Calculated properties

Crystal; Symmetry; System; Method; Result
Cu; #225; Hf randomly substituted for Cu, c = 2.9/100 per lattice site; r²SCAN on PBEsol geometries; "approximate Cu share of the projected DOS at the Fermi level 92 %; approximate Hf share of the projected DOS at the Fermi level 8 %"
Rh; Fm-3m; randomly placed In atoms on Rh sites, 2.9 per 100 lattice sites; r²SCAN on PBEsol geometries; "approximate Rh share of the projected DOS at the Fermi level 100 %; approximate In share of the projected DOS at the Fermi level 0.0 %"
TiSi₂; #70; W randomly substituted for Ti, Ti-site fraction 19%, overall site fraction 6.2/100; r²SCAN on PBEsol geometries; "approximate Ti share of the projected DOS at the Fermi level 67 %; approximate Si share of the projected DOS at the Fermi level 17 %; approximate W share of the projected DOS at the Fermi level 16 %"